## ferroelectric LiNbO3 [R3c], -0.5% biaxial strain in the (10-10) plane
HSE06@PBE results
computed minimum direct band gap: 5.469 eV
experimental value: unstrained LiNbO3 (R3c): smallest direct gap = 4.0 eV (single crystal, 298 K, direct transition)